At the DFT-r2SCAN level, Zn8PtPd2 (space group C2/m, #12) shows a wavelength of the dip in reflectivity of 430 nm and a reflectivity at the dip wavelength of 42 %.
According to DFT-r2SCAN, Ir3NiY2 (space group R-3m, #166) has a wavelength of the dip in reflectivity of 570 nm and a reflectivity at the dip wavelength of 56 %.